{"formula": "amorphous HfO₂ surface with an OH density of 6.7 nm⁻²", "case": "trimethylindium adsorbed, 1.19 nm² cell", "xc": "ωB97M-V//r2SCAN+rVV10", "remark": "not checked against measurements; one patch of a glass that a learned potential made", "molecular adsorption energy (negative if bound) [eV]": -1.26}